MgAl2O4 with an amorphous structure, one Kr atom, at one cell's lowest site, centred 0.26 Å from the nearest atom of the undisturbed glass, closest contact Kr to Mg 2.60 Å, at rest by r2SCAN+rVV10 (remark: a learned potential made the glass; bonds of the glass change) → Bader effective charge of krypton -0.06 e, maximum displacement d_max of any glass atom 2.63 Å, glass strain energy 1.46 eV, strain energy not recovered on removing the gas 1.00 eV